Calculated properties

At the DFT-PBEsol level, the (10-10) surface of VSe (P63/mmc) (12.7 Å film) shows a density of states within about 0.2 eV of the Fermi level of 1.060 states/eV per atom, a spin polarisation near the Fermi level of 51.31 % and a largest spin moment on one atom of 1.750 μB.
At the DFT (LDA) level, the (100) surface plane of CaPd2As2 (I4/mmm) (6.4 Å film) shows a density of states within about 0.2 eV of the Fermi level of 0.402 states/eV per atom.
At the DFT-r2SCAN level, the (100) surface of γ-TiCu (P4/nmm) (6.2 Å film) shows a density of states within about 0.2 eV of the Fermi level of 0.991 states/eV per atom.
According to DFT (LDA), a 2D sheet of TaMoSe4 (C2/m) (2 layers) has a density of states within about 0.2 eV of the Fermi level of 0.595 states/eV per atom.
According to DFT-PBE, the (111) surface plane of tungsten (Im-3m) (7.4 Å film) has a density of states within about 0.2 eV of the Fermi level of 0.952 states/eV per atom.
At the DFT-PBEsol level, ZrTiN2 (Pmmn) shows a density of states within about 0.2 eV of the Fermi level of 0.373 states/eV per atom.
At the PW91 level, EuZn3 (Fm-3m) (remark: doubtful) shows a density of states within about 0.2 eV of the Fermi level of 0.734 states/eV per atom and a spin polarisation near the Fermi level of 59.25 %.
At the DFT-r2SCAN level, the (010) surface plane of Ni2GeSi (P2_1/m) (5.1 Å film) shows a density of states within about 0.2 eV of the Fermi level of 0.475 states/eV per atom.